DFT results

Crystal & Functional & Energy relative to the C2221 phase [meV atom⁻¹] \\
\hline
alpha-cristobalite SiO2 & PBE & -1.02 \\